DFT results

Task: estimate the a mean-field microkinetic model on optB88-vdW//rev-vdW-DF2 (worse than guessing on published processes) result for NbI5/SiCl4/H2 thermal ALD of NbSi2 (dosed in that order) on Si-terminated NbSi2(10-12) (doses: 10 Pa for 2 s then 100 Pa for 10 s then 100 Pa for 10 s, with 5 s purges) (remark: this model missed its lab check; saturation is unsure, as dense layers rebuild the surface; etching; that may be false, as this functional puts deposition too far uphill; the amount may depend on the film's assumed reach; the outcome rests on a by-product's vapour pressure, which is very unsure).
Answer: net number of Nb atoms deposited per unit area per cycle at 200 °C -5.0 atoms/nm² and net number of Si atoms deposited per unit area per cycle at 200 °C -10 atoms/nm²